Simulation summary

α-cristobalite SiO2(101) surface with 4.9 single silanol groups per nm², band of the symmetric Mo-Cl stretch of Cl bonded to Mo (mixed with the Mo-S stretch of SH bonded to Mo; one mode per cell) at the reacting site after the step O-MoCl4* + H2S → O-MoCl3(SH)* + HCl (earlier: MoCl5 binds at O-H and loses Cl as HCl), supercell cross-section 1.6 nm²; r²SCAN+rVV10 (remark: not checked against measurements; the product may have lower forms); absolute IR intensity A per cell (E-field perpendicular to the surface): 15 km/mol
a-Si3N4 with 4.3 NH2 sites/nm² and 4.3 NH sites/nm², band of the rock of CH3 bonded to N (the 4th highest in wavenumber of 4 such; 5 modes per cell) at the reacting site after the step N-H* + Hf(NMe2)4 → N-Hf(NMe2)3* + HNMe2, supercell cross-section 1.2 nm²; PBEsol (remark: not checked against measurements; one small patch, and a learned potential made the glass; the product may have lower forms); absolute IR intensity A per cell (E-field perpendicular to the surface): 20 km/mol
Si(100)-(2×1), with one NH2 and one H on each dimer, and every NH2 on the same side of the row, band of the umbrella of CH3 bonded to C (mixed with the wag of CH2 bonded to C and N; 3 modes per cell) at the reacting site after the step N-H* + Hf(NEtMe)4 → N-Hf(NEtMe)3* + HNEtMe, 1.2 nm² cell; PBEsol (remark: not checked against measurements; the product may have lower forms); absolute IR intensity A per cell (E-field perpendicular to the surface): 10 km/mol
hydroxylated (-111)-oriented monoclinic HfO2 surface with 2.3 × 10¹⁴ terminal and 2.3 × 10¹⁴ bridging OH per cm², band of the bend of OH bonded to Hf and Zr (mixed with the Zr-O stretch of OH bonded to Hf and Zr; symmetric Hf-O stretch of OH bonded to two Hf; the lower in wavenumber of 2 such; one mode per cell) at the reacting site after the step O-H* + ZrCl4 → O-ZrCl3* + HCl, supercell cross-section 1.3 nm²; PBEsol (remark: not checked against measurements; the product may have lower forms; less sure, as it couples to atoms that were held); absolute IR intensity A per cell (E-field perpendicular to the surface): 23 km/mol